At the hybrid DFT (HSE06) level, Hg3STe2 in #44 shows an E_f of -0.25 eV/atom.

According to DFT-LDA, Cs2ScO6Cl in Fm-3m has an E_f of -1.02 eV/atom.

According to rVV10, SbAsP2 in Cm has an E_f of 0.12 eV/atom.

According to DFT (PBEsol), Ag2HgSnSe3S in Cm has an E_f of -0.22 eV/atom.